Calculated properties

Compound, Space group, Method, Cell volume per atom [Å³ per atom]
ScZr4NbAl2, I4/mmm, r²SCAN, 20.3